First-principles data

Pb2Ge2PAs3 (space group C2), on the lattice of Cd2Ge2PAs3 / HSE06 / density of states within about 0.2 eV of the Fermi energy 0.100 states/eV per atom
AlCoTi (space group No. 107) / HISS / density of states within about 0.2 eV of the Fermi energy 0.520 states/eV per atom / average electron speed at the Fermi level 3.390 10⁵ m/s / G_H 93.68 GPa / polycrystalline Young's modulus (Hill) 236.6 GPa / single-crystal elastic constant C11 315.3 GPa / single-crystal elastic constant C12 73.45 GPa
MoPt3Zn2 (space group P4/mmm) / r²SCAN+D3(BJ)-ATM / density of states within about 0.2 eV of the Fermi energy 0.433 states/eV per atom
In₂AlMg (space group No. 119), biaxially strained by +3% in the (001) plane, cell otherwise fixed / LAK / density of states within about 0.2 eV of the Fermi energy 0.391 states/eV per atom / average electron speed at the Fermi level 12.70 10⁵ m/s / avg. in-plane stress (+ = tension) 2.739 GPa